Computed values

gaseous Hf(C7H7)(C5H4Me) (C7H7 has SMILES C1=CC=C[CH-]C=C1), from the crystal with space group P21/c, 4 formula units per primitive cell, hypothetical packing copied from the Zr analogue by rev-vdW-DF2 -> dipole moment 2.34 D, mean Hf-C bond length 2.373 Å
gaseous C6H5NH2 by ωB97X-D3(BJ) -> dipole moment 1.51 D
gaseous Sc(SMe)3 by PBE0-D3(BJ) -> dipole moment 1.82 D, HOMO energy -6.93 eV, theoretical HOMO-LUMO gap 4.89 eV, zero-point energy 305.2 kJ/mol, standard entropy at 298 K 484 J/(mol K), harmonic wavenumber of the strongest infrared band 445 cm-1
gaseous Hf(OMe)4(NH2Me) by PBE0-D3(BJ) -> dipole moment 1.71 D, HOMO energy -7.10 eV, theoretical HOMO-LUMO gap 6.78 eV, zero-point energy 609.4 kJ/mol, standard entropy at 298 K 627 J/(mol K), harmonic wavenumber of the strongest infrared band 1194 cm-1
gaseous Fe(C4H6), name: (butadiene)iron by ωB97M-V without VV10//ωB97X-D3(BJ) -> dipole moment 1.33 D
gaseous [Ag(NEt2)]2 by PBE0-D3(BJ) -> dipole moment 0.01 D, HOMO energy -5.36 eV, theoretical HOMO-LUMO gap 3.80 eV, zero-point energy 723.4 kJ/mol, standard entropy at 298 K 555 J/(mol K), harmonic wavenumber of the strongest infrared band 2935 cm-1
isolated neutral Mg–Sr diatomic system, lowest electronic state found, positive if the Sr end is positive by scalar-relativistic r2SCAN -> dipole moment (0.2 Å apart) 2.20 D, dipole moment (0.25 Å apart) 2.55 D, dipole moment (0.3 Å apart) 2.98 D, dipole moment (0.35 Å apart) 3.35 D, dipole moment (0.4 Å apart) 3.58 D, dipole moment (0.45 Å apart) 3.48 D
gaseous LaH(NHMe)2, name: hydridobis(methylamido)lanthanum by ωB97M-V without VV10//ωB97X-D3(BJ) -> dipole moment 2.84 D
gaseous Cu(hfac), hfac: hexafluoroacetylacetonate by ωB97X-D3(BJ) -> dipole moment 3.05 D
gaseous Cu(acac), name: (acetylacetonato)copper by ωB97M-V without VV10//ωB97X-D3(BJ) -> dipole moment 0.63 D
isolated neutral N–Fe diatomic system, lowest electronic state found, positive if the Fe end is positive by scalar-relativistic r2SCAN -> dipole moment (0.125 Å apart) -0.11 D, dipole moment (0.15 Å apart) 0.21 D, dipole moment (0.2 Å apart) -1.13 D, dipole moment (0.25 Å apart) -0.90 D, dipole moment (0.3 Å apart) -1.13 D, dipole moment (0.35 Å apart) 0.41 D
gaseous Hf2(C6H15NSi)2(NMe2)4 (C6H15NSi has SMILES CC(C)(C)[Si](C)(C)[N-2]), from the crystal with space group P21/c, 2 formula units per primitive cell by rev-vdW-DF2 -> dipole moment 0.00 D, mean Hf-N bond length 2.047 Å, mean bridged Hf-Hf distance 3.045 Å
gaseous GaMe(SMe), name: (methanethiolato)(methyl)gallium by ωB97M-V without VV10//ωB97X-D3(BJ) -> dipole moment 1.29 D
isolated neutral Ni–W diatomic system, lowest electronic state found, positive if the W end is positive by scalar-relativistic r2SCAN -> dipole moment (1.4 Å apart) 1.61 D, dipole moment (1.5 Å apart) 1.51 D, dipole moment (1.6 Å apart) 1.37 D, dipole moment (1.8 Å apart) 1.01 D, dipole moment (2 Å apart) 0.79 D
an isolated pair of neutral He and Tl atoms, lowest electronic state found, positive if the Tl end is positive by scalar-relativistic r2SCAN -> dipole moment (0.1 Å apart) 0.06 D, dipole moment (0.125 Å apart) 0.09 D, dipole moment (0.15 Å apart) 0.10 D, dipole moment (0.2 Å apart) 0.08 D, dipole moment (0.25 Å apart) 0.04 D, dipole moment (0.3 Å apart) 0.00 D
gaseous SeMeBr, name: bromo(methyl)selenium by ωB97M-V without VV10//ωB97X-D3(BJ) -> dipole moment 2.05 D